At the r²SCAN level, an In atom (bonded to 5 O; 2.94 Å from the defect) at an O vacancy holding two H (charge +2; as one H on metal and a hydroxyl; the missing O was bonded to 2 Ga and 1 Zn; nearest metals Ga at 1.8 Å, Ga at 1.9 Å, Zn at 2.1 Å, Ga at 2.5 Å and Ga at 3.7 Å) in amorphous In-Ga-Zn oxide (In:Ga:Zn = 2:1:1) (remark: not checked against measurements; a learned potential made the glass; without the cell's charged background, about 0.2 eV higher per unit of positive charge; with the core hole its sign may differ) shows an initial-state In 1s binding-energy shift (relative to its element's mean in the defect-free film) of 0.03 eV and an initial-state In 1s binding-energy shift (relative to the same atom without the defect) of 0.32 eV.

At the r²SCAN level, an In atom (bonded to 5 O and 1 H; to 6 O without the defect; 1.99 Å from the defect) at an O vacancy holding one H (charge -1; as H on metal; the missing O was bonded to 2 In and 2 Zn; nearest metals Zn at 2.1 Å, In at 2.2 Å, In at 2.3 Å, Zn at 2.3 Å and Ga at 3.4 Å) in amorphous InGaZnO4 of low density (5.24 g/cm³) (remark: not checked against measurements; a learned potential made the glass; it may ionize in a larger cell; metals trap two of the electrons, and in HSE06 such forms are almost never as stable as charge +1; without the cell's charged background, about 0.2 eV higher per unit of positive charge; with the core hole its sign may differ) shows an initial-state In 1s binding-energy shift (relative to its element's mean in the defect-free film) of 0.33 eV and an initial-state In 1s binding-energy shift (relative to the same atom without the defect) of 0.21 eV.

At the r²SCAN level, an In atom (bonded to 5 O; 3.00 Å from the defect) at an O vacancy holding one H (charge -1; as H on metal; the missing O was bonded to 1 In and 2 Ga; nearest metals Ga at 1.7 Å, Ga at 1.9 Å, In at 2.0 Å, In at 3.2 Å and Ga at 3.2 Å) in amorphous In-Ga oxide (In:Ga = 3:1) (remark: not checked against measurements; a learned potential made the glass; it may ionize in a larger cell; metals trap two of the electrons, and in HSE06 such forms are almost never as stable as charge +1; without the cell's charged background, about 0.2 eV higher per unit of positive charge; with the core hole its sign may differ) shows an initial-state In 1s binding-energy shift (relative to its element's mean in the defect-free film) of -0.57 eV and an initial-state In 1s binding-energy shift (relative to the same atom without the defect) of -0.22 eV.

According to r²SCAN, an In atom (bonded to 5 O; to 4 O without the defect; 2.70 Å from the defect) at interstitial H (charge -1; as a hydroxyl; nearest metals Zn at 2.4 Å, Zn at 2.4 Å, Zn at 2.5 Å, In at 2.7 Å and In at 3.0 Å) in amorphous indium zinc oxide with an atomic In:Zn ratio of 1:1 (remark: not checked against measurements; a learned potential made the glass; it may ionize in a larger cell; metals trap two of the electrons, and in HSE06 such forms are almost never as stable as charge +1; without the cell's charged background, about 0.2 eV higher per unit of positive charge; with the core hole its sign may differ) has an initial-state In 1s binding-energy shift (relative to its element's mean in the defect-free film) of -0.40 eV and an initial-state In 1s binding-energy shift (relative to the same atom without the defect) of -0.46 eV.

According to r²SCAN, an In atom (with a share of the trapped electrons; neighbours O at 2.08, 2.13 and 2.26 Å; nearest metal Ga at 2.59 Å; 3.59 Å from the defect) at interstitial H (charge -1; as a hydroxyl; nearest metals In at 2.6 Å, In at 2.7 Å, Ga at 2.9 Å, Ga at 3.0 Å and Ga at 3.2 Å) in amorphous indium gallium oxide with an atomic In:Ga ratio of 1:2 (remark: not checked against measurements; a learned potential made the glass; metals trap two of the electrons, and in HSE06 such forms are almost never as stable as charge +1; includes a lasting rearrangement of the glass; without the cell's charged background, about 0.2 eV higher per unit of positive charge; with the core hole its sign may differ) has an initial-state In 1s binding-energy shift (relative to its element's mean in the defect-free film) of -0.20 eV and an initial-state In 1s binding-energy shift (relative to the same atom without the defect) of 0.39 eV.

According to r²SCAN, an In atom (with a share of the trapped electrons; neighbours O at 2.07, 2.09, 2.13 and 2.61 Å; nearest metal In at 2.75 Å; 3.02 Å from the defect) at interstitial H (charge -1; as a hydroxyl; nearest metals In at 2.6 Å, In at 2.7 Å, In at 3.0 Å, Zn at 3.0 Å and In at 3.2 Å) in amorphous 4:2:3 indium-gallium-zinc oxide (remark: not checked against measurements; a learned potential made the glass; metals trap two of the electrons, and in HSE06 such forms are almost never as stable as charge +1; without the cell's charged background, about 0.2 eV higher per unit of positive charge; with the core hole its sign may differ) has an initial-state In 1s binding-energy shift (relative to its element's mean in the defect-free film) of -0.05 eV and an initial-state In 1s binding-energy shift (relative to the same atom without the defect) of 0.27 eV.

According to r²SCAN, an In atom (bonded to 6 O; 3.91 Å from the defect) at interstitial H (charge +1; as a hydroxyl; nearest metals Zn at 2.6 Å, Zn at 2.6 Å, In at 2.6 Å, Zn at 2.8 Å and Zn at 2.8 Å) in amorphous 5:1:6 indium-gallium-zinc oxide (remark: not checked against measurements; a learned potential made the glass; includes a lasting rearrangement of the glass; without the cell's charged background, about 0.2 eV higher per unit of positive charge; with the core hole its sign may differ) has an initial-state In 1s binding-energy shift (relative to its element's mean in the defect-free film) of 0.20 eV and an initial-state In 1s binding-energy shift (relative to the same atom without the defect) of -0.03 eV.

According to r²SCAN, an In atom (with a share of the trapped electrons; neighbours O at 2.06, 2.24 and 2.25 Å; nearest metal In at 2.89 Å; 4.09 Å from the defect) at interstitial H (charge -1; as a hydroxyl; nearest metals Zn at 2.3 Å, Zn at 2.5 Å, In at 2.5 Å, In at 2.8 Å and Ga at 3.0 Å) in amorphous 3:1:1 indium-gallium-zinc oxide (remark: not checked against measurements; a learned potential made the glass; metals trap two of the electrons, and in HSE06 such forms are almost never as stable as charge +1; includes a lasting rearrangement of the glass; without the cell's charged background, about 0.2 eV higher per unit of positive charge; with the core hole its sign may differ) has an initial-state In 1s binding-energy shift (relative to its element's mean in the defect-free film) of 0.17 eV and an initial-state In 1s binding-energy shift (relative to the same atom without the defect) of -0.29 eV.

According to r²SCAN, an In atom (bonded to 6 O; to 5 O without the defect; 2.69 Å from the defect) at interstitial H (charge +1; as a hydroxyl; nearest metals Zn at 2.3 Å, Zn at 2.6 Å, Zn at 2.6 Å, In at 2.7 Å and In at 2.8 Å) in amorphous 1:1:2 indium-gallium-zinc oxide (remark: not checked against measurements; a learned potential made the glass; without the cell's charged background, about 0.2 eV higher per unit of positive charge; with the core hole its sign may differ) has an initial-state In 1s binding-energy shift (relative to its element's mean in the defect-free film) of 0.01 eV and an initial-state In 1s binding-energy shift (relative to the same atom without the defect) of 0.25 eV.

At the r²SCAN level, an In atom (bonded to 5 O; 3.08 Å from the defect) at an O vacancy holding one H (charge -1; as H on metal; the missing O was bonded to 3 Ga; nearest metals Ga at 1.5 Å, Ga at 1.6 Å, Ga at 2.1 Å, Ga at 2.7 Å and Ga at 3.4 Å) in amorphous 1:4:1 indium-gallium-zinc oxide (remark: not checked against measurements; a learned potential made the glass; metals trap two of the electrons, and in HSE06 such forms are almost never as stable as charge +1; without the cell's charged background, about 0.2 eV higher per unit of positive charge; with the core hole its sign may differ) shows an initial-state In 1s binding-energy shift (relative to its element's mean in the defect-free film) of 0.03 eV and an initial-state In 1s binding-energy shift (relative to the same atom without the defect) of -0.26 eV.

According to r²SCAN, an In atom (bonded to 6 O; 2.99 Å from the defect) at interstitial H (charge -1; as a hydroxyl; nearest metals Ga at 2.3 Å, In at 2.6 Å, Ga at 2.7 Å, In at 3.0 Å and Ga at 3.5 Å) in amorphous indium gallium oxide with an atomic In:Ga ratio of 2:1 (remark: not checked against measurements; a learned potential made the glass; it may ionize in a larger cell; metals trap two of the electrons, and in HSE06 such forms are almost never as stable as charge +1; includes a lasting rearrangement of the glass; without the cell's charged background, about 0.2 eV higher per unit of positive charge; with the core hole its sign may differ) has an initial-state In 1s binding-energy shift (relative to its element's mean in the defect-free film) of 0.62 eV and an initial-state In 1s binding-energy shift (relative to the same atom without the defect) of 0.06 eV.

According to r²SCAN, an In atom (bonded to 6 O; 2.74 Å from the defect) at an O vacancy holding two H (charge +2; as one H on metal and a hydroxyl; the missing O was bonded to 3 In and 1 Zn; nearest metals Zn at 1.9 Å, In at 2.1 Å, In at 2.2 Å, In at 2.4 Å and In at 3.6 Å) in amorphous 4:1:1 indium-gallium-zinc oxide (remark: not checked against measurements; a learned potential made the glass; without the cell's charged background, about 0.2 eV higher per unit of positive charge; with the core hole its sign may differ) has an initial-state In 1s binding-energy shift (relative to its element's mean in the defect-free film) of -0.28 eV and an initial-state In 1s binding-energy shift (relative to the same atom without the defect) of 0.10 eV.

At the r²SCAN level, an In atom (bonded to 6 O; to 5 O without the defect; 3.57 Å from the defect) at interstitial H (charge -1; as a hydroxyl; nearest metals Zn at 2.4 Å, Ga at 2.5 Å, In at 2.7 Å, In at 2.7 Å and In at 2.7 Å) in amorphous 2:1:3 indium-gallium-zinc oxide (remark: not checked against measurements; a learned potential made the glass; metals trap two of the electrons, and in HSE06 such forms are almost never as stable as charge +1; includes a lasting rearrangement of the glass; without the cell's charged background, about 0.2 eV higher per unit of positive charge; with the core hole its sign may differ) shows an initial-state In 1s binding-energy shift (relative to its element's mean in the defect-free film) of -0.20 eV and an initial-state In 1s binding-energy shift (relative to the same atom without the defect) of -0.40 eV.

At the r²SCAN level, an In atom (bonded to 6 O; 2.56 Å from the defect) at an O vacancy holding two H (charge +2; as one H on metal and a hydroxyl; the missing O was bonded to 1 In and 3 Zn; nearest metals Zn at 2.0 Å, Zn at 2.3 Å, Zn at 2.4 Å, In at 2.4 Å and Zn at 3.2 Å) in amorphous indium zinc oxide with an atomic In:Zn ratio of 1:3 (remark: not checked against measurements; a learned potential made the glass; without the cell's charged background, about 0.2 eV higher per unit of positive charge; with the core hole its sign may differ) shows an initial-state In 1s binding-energy shift (relative to its element's mean in the defect-free film) of 0.23 eV and an initial-state In 1s binding-energy shift (relative to the same atom without the defect) of 0.17 eV.

At the r²SCAN level, an In atom (bonded to 6 O; 3.97 Å from the defect) at an O vacancy holding one H (charge +1; as H on metal; the missing O was bonded to 1 Ga and 2 Zn; nearest metals Ga at 1.9 Å, Zn at 2.0 Å, Zn at 2.3 Å, In at 3.0 Å and Ga at 3.4 Å) in amorphous 5:1:3 indium-gallium-zinc oxide (remark: not checked against measurements; a learned potential made the glass; without the cell's charged background, about 0.2 eV higher per unit of positive charge; with the core hole its sign may differ) shows an initial-state In 1s binding-energy shift (relative to its element's mean in the defect-free film) of -0.32 eV and an initial-state In 1s binding-energy shift (relative to the same atom without the defect) of 0.03 eV.

At the r²SCAN level, an In atom (bonded to 5 O; 3.91 Å from the defect) at interstitial H (charge -1; as H on metal; nearest metals In at 1.9 Å, In at 2.0 Å, In at 2.2 Å, In at 3.2 Å and Zn at 3.3 Å) in amorphous In-Zn oxide (In:Zn = 5:1) (remark: not checked against measurements; a learned potential made the glass; usually not the lowest form at this charge; without the cell's charged background, about 0.2 eV higher per unit of positive charge; with the core hole its sign may differ) shows an initial-state In 1s binding-energy shift (relative to its element's mean in the defect-free film) of 0.29 eV and an initial-state In 1s binding-energy shift (relative to the same atom without the defect) of -0.12 eV.

According to r²SCAN, an In atom (bonded to 6 O; 3.69 Å from the defect) at an O vacancy holding two H (charge +2; as one H on metal and a hydroxyl; the missing O was bonded to 2 In and 2 Zn; nearest metals Zn at 1.9 Å, In at 2.0 Å, In at 2.3 Å, Zn at 3.0 Å and Zn at 3.5 Å) in amorphous indium zinc oxide with an atomic In:Zn ratio of 1:2 (remark: not checked against measurements; a learned potential made the glass; without the cell's charged background, about 0.2 eV higher per unit of positive charge; with the core hole its sign may differ) has an initial-state In 1s binding-energy shift (relative to its element's mean in the defect-free film) of -0.07 eV and an initial-state In 1s binding-energy shift (relative to the same atom without the defect) of -0.02 eV.

At the r²SCAN level, an In atom (bonded to 5 O; 3.19 Å from the defect) at interstitial H (charge -1; as H on metal; nearest metals In at 1.9 Å, In at 2.0 Å, In at 2.9 Å, In at 3.0 Å and In at 3.2 Å) in In2O3 (amorphous) (remark: not checked against measurements; a learned potential made the glass; usually not the lowest form at this charge; without the cell's charged background, about 0.2 eV higher per unit of positive charge; with the core hole its sign may differ) shows an initial-state In 1s binding-energy shift (relative to its element's mean in the defect-free film) of -0.12 eV and an initial-state In 1s binding-energy shift (relative to the same atom without the defect) of 0.12 eV.

According to r²SCAN, an In atom (bonded to 5 O and 1 H; to 5 O without the defect; 1.99 Å from the defect) at interstitial H (charge -1; as H on metal; nearest metals Ga at 1.8 Å, In at 2.0 Å, Ga at 2.8 Å, Ga at 3.0 Å and Ga at 3.2 Å) in amorphous In-Ga-Zn oxide (In:Ga:Zn = 2:3:1) (remark: not checked against measurements; a learned potential made the glass; usually not the lowest form at this charge; without the cell's charged background, about 0.2 eV higher per unit of positive charge; with the core hole its sign may differ) has an initial-state In 1s binding-energy shift (relative to its element's mean in the defect-free film) of 0.01 eV and an initial-state In 1s binding-energy shift (relative to the same atom without the defect) of -0.23 eV.

At the r²SCAN level, an In atom (bonded to 6 O; 3.98 Å from the defect) at interstitial H (charge -1; as H on metal; nearest metals In at 1.9 Å, In at 1.9 Å, In at 2.4 Å, Zn at 2.7 Å and In at 3.0 Å) in amorphous 10:1:1 indium-gallium-zinc oxide (remark: not checked against measurements; a learned potential made the glass; usually not the lowest form at this charge; without the cell's charged background, about 0.2 eV higher per unit of positive charge; with the core hole its sign may differ) shows an initial-state In 1s binding-energy shift (relative to its element's mean in the defect-free film) of -0.19 eV and an initial-state In 1s binding-energy shift (relative to the same atom without the defect) of 0.03 eV.

According to r²SCAN, an In atom (with a share of the trapped electrons; neighbours O at 2.28, 2.31, 2.48 and 2.55 Å; nearest metal Zn at 3.18 Å; 3.47 Å from the defect) at interstitial H (charge -1; as a hydroxyl; nearest metals Zn at 2.2 Å, Ga at 2.5 Å, Ga at 2.7 Å, In at 2.8 Å and Ga at 3.0 Å) in amorphous 1:3:2 indium-gallium-zinc oxide (remark: not checked against measurements; a learned potential made the glass; it may ionize in a larger cell; metals trap two of the electrons, and in HSE06 such forms are almost never as stable as charge +1; includes a lasting rearrangement of the glass; without the cell's charged background, about 0.2 eV higher per unit of positive charge; with the core hole its sign may differ) has an initial-state In 1s binding-energy shift (relative to its element's mean in the defect-free film) of -0.18 eV and an initial-state In 1s binding-energy shift (relative to the same atom without the defect) of -0.37 eV.

At the r²SCAN level, an In atom (bonded to 6 O; 3.39 Å from the defect) at an O vacancy holding two H (charge 0; as two H on metals; the missing O was bonded to 2 In and 1 Ga; nearest metals Ga at 1.8 Å, In at 2.1 Å, In at 2.4 Å, Ga at 3.4 Å and Zn at 3.5 Å) in amorphous In-Ga-Zn oxide (In:Ga:Zn = 3:1:2) (remark: not checked against measurements; a learned potential made the glass; with the core hole its sign may differ) shows an initial-state In 1s binding-energy shift (relative to its element's mean in the defect-free film) of 0.10 eV and an initial-state In 1s binding-energy shift (relative to the same atom without the defect) of -0.07 eV.